DFT results

At the PBEsol level, perovskite LuCrO3 (pressure: 9 GPa) (remark: not the ground state; doubtful) shows a shortest distance from Lu to its first shell of neighbours of 2.140 Å. At the r2SCAN level, LaYLu2O6 (Pm) shows a shortest distance from Lu to its first shell of neighbours of 2.117 Å.